Computed values

We ran PBEsol on SnSi$_2$Ge$_3$ [P3m1] (remark: doubtful) and found that its density of states within about 0.2 eV of the Fermi energy is 0.022 states/eV per atom.